Calculated properties

CdSnCu2O4 (C2) / revPBE / computed bandgap 0.0 eV
trigonal Al2GaP2As (P3m1, trigonal), ε_[11-20] = -1%, uniaxial / HSE06@PBE / computed bandgap 1.8 eV
rhombohedral TiPdSi4 (R-3m, rhombohedral) / PBE / computed bandgap 0.0 eV
monoclinic zirconium silicate (P2_1, monoclinic), at the lattice parameters of ZrTiO4 / LDA / computed bandgap 2.2 eV; vs experiment: unstrained ZrSiO4 (amorphous): band gap 6.0 eV
rhombohedral InGa3P2Sb2 (R3m, rhombohedral) / PBEsol / computed bandgap 0.0 eV
BiVS4 (P2/m), +1.5% uniaxial strain along [010], other dimensions held / LDA / computed bandgap 0.0 eV
trigonal LiCAF (P-31c, trigonal), (0001) plane strained biaxially by -0.75% / HSE06@PBE / computed bandgap 10.2 eV; vs experiment: unstrained LiCaAlF6 (Li2ZrF6 type, P-31c): band gap 12.65 eV
monoclinic ordered Ge0.375Si0.625 (Cm, monoclinic), at a pressure of 2 GPa / mBJ / computed bandgap 1.0 eV